According to r2SCAN+SOC, V(Ti)^0 (site 1 of 2) in SnNbTi2 (Ama2, no. 40) (cell size N_atoms = 32) has a density of states within about 0.4 eV of the Fermi energy of 1.183 states/eV per atom.
At the HISS level, FePt2Sn4 (P-1) shows a density of states within about 0.4 eV of the Fermi energy of 0.242 states/eV per atom and a largest atomic spin magnetic moment of 3.228 μ_B.
At the HSE06 level, V(C)^0 in NbTi2CN2 (I4/mmm, no. 139) (cell size N_atoms = 30) shows a density of states within about 0.4 eV of the Fermi energy of 0.315 states/eV per atom.
According to HSE06, Sb(Sn) in SnZnMnO4 (Imma, no. 74) (site fraction 1/4) (remark: doubtful: the cell's symmetry or starting geometry may have kept it from a lower structure) has a density of states within about 0.4 eV of the Fermi energy of 0.044 states/eV per atom, a net μ_spin per cell of 0.000 μ_B and a largest atomic spin magnetic moment of 4.407 μ_B.
According to HSE06, Sn2NbTaZrHf (C2, no. 5) has a density of states within about 0.4 eV of the Fermi energy of 0.406 states/eV per atom and an E_mix (ref. HfZrNb2Sn2 and HfZrTa2Sn2, both I4mm) of -1.403 meV per atom.
At the OFR2 level, RhCoYB2C (I-4m2, no. 119) (remark: doubtful: the average over energy may be far from the value at the Fermi level itself, and can even change the other way) shows a density of states within about 0.4 eV of the Fermi energy of 0.665 states/eV per atom.
At the rev-vdW-DF2 level, Sc8Si3Te4Se (R-3m, no. 166) shows a density of states within about 0.4 eV of the Fermi energy of 0.357 states/eV per atom.
According to HSE06, Fe(Co) (6-fold site) in Al5Co2 (P6_3/mmc, no. 194) (site fraction 1/8) has a density of states within about 0.4 eV of the Fermi energy of 0.248 states/eV per atom.